With r²SCAN with HSE06 band edges, we obtain for Ru3Cr on amorphous ZrO2 (remark: a learned potential made the glass; doubtful) a Schottky barrier height for holes of 3.579 eV.
With r²SCAN with HSE06's opening, we obtain for amorphous SiO2/largely crystalline HfO2 with an oxide layer of 75% Lu and 25% Ba (remark: a learned potential made the glass) a calculated VBM-to-CBM gap of the slab of 4.960 eV.
Calculations on KNbO3/K0.5Ag0.5SbO3 on SrTiO3(001) with a dielectric-dependent hybrid + spin-orbit coupling (remark: this method failed a lab check: barrier for electrons) yield a conduction band discontinuity ΔEc (positive if higher in the second layer) of -1.331 eV.
Calculations on VIr3/InAlAs2(001) with r²SCAN with HSE06 band edges (remark: this method failed its lab check) yield a Schottky barrier height for electrons of 0.55 eV and a Schottky barrier height for holes of 0.81 eV.
With r²SCAN+rVV10, we obtain for the CsCl-type HoHg(110)/monoclinic LaNbO4(010) interface (remark: this method failed a lab check: work of separation) an interface separation energy of 1.60 J/m².
With r²SCAN with HSE06 band edges, we obtain for TaPt3/AlN(000-1) (remark: this method failed its lab check) a Schottky barrier height for electrons of 2.53 eV and a Schottky barrier height for holes of 3.08 eV.
Calculations on P21/m MoTe2(001) on C2/c SrSiO3(10-1) with r²SCAN+rVV10 (remark: this method failed a lab check: work of separation) yield an interface separation energy of 0.24 J/m².
Calculations on a-Mg0.6Si0.4O1.02N0.25 on SiGe with r²SCAN (remark: a learned potential made the glass; this method failed its lab check) yield a density of the insulating layer of 2.769 g/cm³ and a high-frequency dielectric constant of the insulator of 2.806.
Calculations on Ag(111) deposited on MoO2(−101) (tugarinovite type) with r²SCAN+rVV10 yield a work of interfacial separation per unit area of 0.71 J/m², a W_adh (upper limit 2 × metal surface energy) of 0.71 J/m², a contact angle (CA) of 115 degrees and an equilibrium interfacial distance d0 of 2.20 Å.
With r²SCAN with HSE06 band edges, we obtain for PdTe/β-Ga2O3(001) (remark: this method failed its lab check) a Schottky barrier height for electrons of 1.40 eV and a Schottky barrier height for holes of 2.78 eV.
With r²SCAN with HSE06 band edges, we obtain for Ru/F-terminated diamond(111) (remark: this method failed its lab check) a Schottky barrier height for electrons of 1.20 eV and a Schottky barrier height for holes of 4.10 eV.
Calculations on the 1L WSSe (Se side down)/In(101) interface with r²SCAN+rVV10 yield an unrelaxed work of separation W_sep of 0.392 J/m², a monolayer–substrate separation of 3.351 Å, a work function Φ of the contact of 3.901 eV and a vacuum level shift on adding the 2D layer of 0.788 eV.
Calculations on Fm-3m LiBr(110) on Cmcm Ca3VN3(001) with r²SCAN+rVV10 yield an interface separation energy of 0.69 J/m², a shortest film–substrate distance of 2.01 Å and an interfacial dipole of 0.37 eV.
Calculations on a film of AlRh on a-SiO2 with r²SCAN (remark: a learned potential made the glass) yield a Φm,eff of 4.191 eV, a metal work function after separation from the dielectric of 4.391 eV and an unrelaxed work of separation of 0.656 J/m².
With r²SCAN+rVV10, we obtain for the cubic Li2AgSb(110)/cubic KZnF3(110) interface an interface separation energy of 1.07 J/m², a shortest film–substrate distance of 1.77 Å and an interfacial dipole of 0.35 eV.
With r²SCAN with HSE06 band edges, we obtain for Nb3Ga/InGaP2(110) (remark: this method failed its lab check) a Schottky barrier height for electrons of 0.67 eV and a Schottky barrier height for holes of 1.07 eV.